According to r2SCAN, an O atom (bonded to 1 Ga and 3 Zn; 2.86 Å from the defect) at an O vacancy holding one H (charge +1; as H on metal; the missing O was bonded to 1 Ga and 3 Zn; nearest metals Ga at 1.8 Å, Zn at 2.0 Å, Zn at 2.3 Å, Zn at 3.1 Å and Ga at 3.4 Å) in amorphous Ga-Zn oxide (Ga:Zn = 1:2) (remark: such values missed their lab check; a learned potential made the glass; includes a lasting rearrangement of the glass; the sign means little, as η is near 1) has a quadrupole coupling C_Q of ¹⁷O of 2.24 MHz and a field-gradient asymmetry η of 0.96.

According to rev-vdW-DF2, the band of the Ga-O stretch of OH bonded to Ga and Mo (one mode per cell) at the reacting site after the step O-H* + MoO2Cl2 → O-MoO2Cl* + HCl on amorphous InGaZnO4 slab bearing 6.9 OH per square nanometer of surface (cell area 1.2 nm²) (remark: one small patch, and a learned potential made the glass; the product may have lower forms) has a mean length of the stretching bonds of 1.870 Å.

According to HSE06, Si on Ga's site with added H near the interface of pseudomorphic Al0.25Ga0.75N on GaN(0001) (3.6 Å into the GaN from interface 1, the Ga face, (0001), of GaN against Al0.25Ga0.75N) (remark: one site in one model; the passivant doesn't stay bonded at the defect; not checked against measurements) has a binding energy (positive if bound) relative to interstitial H 5.3 Å into the GaN (Fermi level at the VBM of GaN) of -0.31 eV and a binding energy (positive if bound) relative to interstitial H 5.3 Å into the GaN (Fermi level at mid-gap of GaN) of -0.31 eV.

According to r2SCAN, an O atom (bonded to 2 Ga and 1 Zn; 3.79 Å from the defect) at interstitial H (charge -1; as a hydroxyl; nearest metals Ga at 2.4 Å, Ga at 2.6 Å, Ga at 2.9 Å, Zn at 3.0 Å and Ga at 3.1 Å) in amorphous Ga-Zn oxide (Ga:Zn = 2:1) (remark: not checked against measurements; a learned potential made the glass; metals trap two of the electrons; without the cell's charged background, about 0.2 eV higher per unit of positive charge; with the core hole its sign may differ) has an initial-state O 1s binding-energy shift (relative to its element's mean in the defect-free film) of -0.11 eV and an initial-state O 1s binding-energy shift (relative to the same atom without the defect) of 0.11 eV.

At the PBEsol level, the band of the Si-Ge stretch of GeH3 bonded to Si (mixed with the motion of the slab's own bonds; one mode per cell) at the reacting site after the step GeH4(g) → GeH3* + H* (at the two atoms of one dimer (bare Si and bare Sn)) on clean Si(001)-2×1 (2.4 nm² cell) (remark: not checked against measurements; the product may have lower forms; less sure, as it couples to atoms that were held; rough, from few k-points) shows an infrared intensity (per cell, summed over both in-plane directions) of 16 km/mol.

At the HISS level, a near-interface Ga dangling bond backed by three As, Al2O3 on In0.5Ga0.5As(110) (1.2 Å into the In0.5Ga0.5As from interface 1, the upper (110) face of In0.5Ga0.5As against Al2O3, total charge 0, reaction: Ga-H + H′2 → Ga-H′ + HH′) (remark: one path at one site in one model; not checked against measurements) shows a forward barrier of 0.80 eV, a reverse barrier of 1.23 eV and a reaction energy (final less initial state) of -0.43 eV.

According to HISS, interstitial H near the interface of amorphous HfO2 on amorphous Al2O3 (1.1 Å into the amorphous Al2O3 from interface 1, bonded to 1 O at charge +1, bonded to 1 Al + 1 Hf at charge -1) (remark: one site in one model; a metastable level in HSE06; its depth differs with its charge; the same calculation in HSE06 missed its lab check) has a transition level above valence band of amorphous HfO2 (+1/0) of 6.20 eV.

At the r2SCAN level, an O atom (bonded to 3 In and 1 Ga; 3.64 Å from the defect) at interstitial H (charge -1; as a hydroxyl; nearest metals In at 2.8 Å, In at 2.9 Å, Ga at 2.9 Å, In at 3.0 Å and In at 3.1 Å) in amorphous oxide of In and Ga in the atomic ratio 2:1 (remark: such values missed their lab check; a learned potential made the glass; metals trap two of the electrons, and in HSE06 such forms are almost never as stable as charge +1; includes a lasting rearrangement of the glass) shows a quadrupole coupling C_Q of ¹⁷O of -0.96 MHz and a field-gradient asymmetry η of 0.66.